Calculated properties

IrF6 adsorbed on Ir(211) with a precoverage of 6.4 CH3 nm⁻², slab cell with a surface area of 1.09 nm² | rev-vdW-DF2 (remark: this method missed its lab check on clean surfaces; an adsorbed state may be short-lived; it binds differently on the clean surface) | change in adsorption energy from the clean surface (positive if weaker): 0.49 eV
atomic H adsorbed on Rh(211) precovered with 1.7 (Cp) per nm², 1.78 nm² cell | rev-vdW-DF2 (remark: this method missed its lab check on clean surfaces; the search may have missed a lower arrangement of the layer; the clean surface's cell may differ in width) | change in adsorption energy from the clean surface (positive if weaker): -0.03 eV
MoO2F2 adsorbed on Mo(110) precovered with 23.2 B per nm², 1.12 nm² cell | optB88-vdW//rev-vdW-DF2 (remark: the same calculation in rev-vdW-DF2 missed its lab check on clean surfaces; it may split as it lands) | change in adsorption energy from the clean surface (positive if weaker): 2.18 eV
(CH3)2NNH2 adsorbate on ruthenium (0001) with ethylbenzene preadsorbed at an areal density of 1.3 nm⁻², 1.59 nm² cell, PhEt: ethylbenzene | rev-vdW-DF2 (remark: this method missed its lab check on clean surfaces; the clean surface's cell may differ in width) | change in adsorption energy from the clean surface (positive if weaker): 0.38 eV
SiCl4 adsorption on NiSi(111) terminated by both Ni and Si, bearing 1.9 preadsorbed ethylcyclopentadienyl ligands per nm², slab cell with a surface area of 1.54 nm² | rev-vdW-DF2 (remark: this method missed its lab check on clean surfaces; the clean surface's cell may differ in width) | change in adsorption energy from the clean surface (positive if weaker): -0.05 eV
atomic I adsorbed on Si-terminated C54-TiSi2(111) precovered with 1.7 C6H6 per nm², 1.82 nm² cell | optB88-vdW//rev-vdW-DF2 (remark: the same calculation in rev-vdW-DF2 missed its lab check on clean surfaces; the clean surface's cell may differ in width) | change in adsorption energy from the clean surface (positive if weaker): -0.17 eV
Cu(acac)2 adsorbed on Al-terminated θ-CuAl2(001) precovered with 1.6 acac per nm², 1.83 nm² cell, acac: acetylacetonate | optB88-vdW//rev-vdW-DF2 (remark: the same calculation in rev-vdW-DF2 missed its lab check on clean surfaces; the surface itself rearranges; the layer rearranges into a higher form than its reference, and a lower one may exist; an adsorbed state may be short-lived; it may split as it lands; the clean surface was searched harder than the layer) | change in adsorption energy from the clean surface (positive if weaker): 0.43 eV
SiHCl3 adsorbate on the CoSi(100) slab with mixed Co–Si termination and a pre-existing adlayer of 4.3 PF3 units per nm², slab cell with a surface area of 1.17 nm² | optB88-vdW//rev-vdW-DF2 (remark: the same calculation in rev-vdW-DF2 missed its lab check on clean surfaces; an adsorbed state may be short-lived; a pose with a barely broken bond is lower; it may split as it lands; it binds differently on the clean surface) | change in adsorption energy from the clean surface (positive if weaker): 0.38 eV
SiHCl3 adsorbed on Si-terminated tetragonal MoSi2(112) precovered with 3.6 (Cp) per nm², 1.65 nm² cell | RPBE//rev-vdW-DF2 (remark: the same calculation in rev-vdW-DF2 missed its lab check on clean surfaces; the search may have missed a lower arrangement of the layer; the clean surface's cell may differ in width) | change in adsorption energy from the clean surface (positive if weaker): 0.05 eV
SiHCl3 adsorbed on Si-terminated CoSi2(111) precovered with 5.4 Co per nm², slab cell with a surface area of 1.12 nm² | rev-vdW-DF2 (remark: this method missed its lab check on clean surfaces; it may split as it lands; it binds differently on the clean surface) | change in adsorption energy from the clean surface (positive if weaker): -0.60 eV
Si3H8 adsorbed on Si-terminated NbSi2(10-12) precovered with 16.3 F per nm², slab cell with a surface area of 1.53 nm² | r2SCAN+rVV10//rev-vdW-DF2 (remark: the same calculation in rev-vdW-DF2 missed its lab check on clean surfaces; the surface itself rearranges; the layer rearranges into a lower form than its reference; it may split as it lands; an adsorbed state may be short-lived; the layer has a lower arrangement that the search missed; may include a further rebuilding of the surface; it binds differently on the clean surface) | change in adsorption energy from the clean surface (positive if weaker): 1.26 eV